## SrIn (Pm$\bar{3}$m)
HSE06 results
ΔE$_f$: -0.47 eV per atom

## ScGe2SbTe5 (P3m1)
HSE06 results
calculated lowest direct bandgap: 0.697 eV
directional harmonic mean hole mass ⟨1/m$_h$*⟩⁻¹: 0.154 m_0

## Ag$_3$Zn (Fm$\bar{3}$m)
PBEsol results
density ρ: 10.09 g/cm3
average nearest-neighbour interatomic distance: 2.750 angstrom
unit-cell parameter a: 6.350 angstrom
⟨d⟩ from the Ag site to its 8 NNs: 2.750 angstrom

## hafnium monoxide (HfO) (P$\bar{6}$2m), -3% strain applied along the [11$\bar{2}$0] axis
r²SCAN-L results
calculated lowest direct bandgap: 0.346 eV